Computed values

(100)-oriented BaMgPt₂Al surface (I4̄m2, #119), 6.4 Å film by r2SCAN meta-GGA -> density of states within about 0.2 eV of the Fermi level 0.445 states/eV per atom
SrPd₂GaSi (P4/nmm, #129), In dopant on a Si site, 1 in 8 by r2SCAN meta-GGA -> density of states within about 0.4 eV of the Fermi level 0.491 states/eV per atom
(001)-oriented TaPt₂ surface (Pnma, #62), 8.5 Å film by HSE06 hybrid DFT -> work function 4.07 eV
Sc₂LiGa₂ (P4/mbm, #127) by DFT (PBEsol) -> energy of formation -0.47 eV per atom
(111)-oriented tungsten dioxide surface (Fm3̄m, #225), 14.1 Å film by DFT (PBEsol) -> surface energy 1.09 J/m²
Nb₂AgF₁₂, Br dopant on a F site (site 3 of 6) in a sheet, 1 in 24 by r2SCAN meta-GGA -> calculated widest gap near the Fermi level 3.259 eV, calculated gap between filled and empty levels 0.668 eV
(101̄0)-oriented InGeBr₃ surface (R3̄, #148), 8.4 Å film by r2SCAN meta-GGA -> ionization potential 5.72 eV
SrTa4O11 (P6322), S substituting for O (site 2 of 3), 1 in 22 by SevenNet-l3i5 (machine-learned potential) -> substitution energy 4.43 eV
CrB-type scandium monosilicide, Na dopant on a Sc site, 1 in 14 by DFT (PBEsol) -> density of states within about 0.4 eV of the Fermi level 0.520 states/eV per atom
CoNi2Sn4 (C2/m) by DFT-LDA (remark: doubtful: it includes the strain energy of another functional's geometry) -> energy of formation -0.09 eV per atom
Sc₆CrTe₂ (P6̄2m, #189), S dopant on a Te site, 1 in 6 by DFT (PBEsol) -> density of states within about 0.4 eV of the Fermi level 0.814 states/eV per atom
(101̄0)-oriented Ta₂Ni₃Ge surface (P6₃/mmc, #194), 12.6 Å film by SevenNet-l3i5 (machine-learned potential) -> surface energy 2.04 J/m²
Pb3Sn2Se2Te3 (R3m), (11-20) surface, 4.4 Å film by r2SCAN meta-GGA -> ionization potential 4.80 eV
La₂SbTe₃ (P4/nmm, #129) by AM05 -> density of states within about 0.4 eV of the Fermi level 0.207 states/eV per atom
LaScNiP₂ (P6₃mc, #186) by HSE06 hybrid DFT (remark: doubtful: the gap is so narrow that the bands may be crossed or inverted) -> calculated band gap 0.07 eV
ordered Sc₂SiTe₀.₇₅Se₀.₂₅ (R3̄m, #166) by vdW-DF3-opt1 (remark: doubtful: it includes the strain energy of another functional's geometry) -> energy of formation -1.04 eV per atom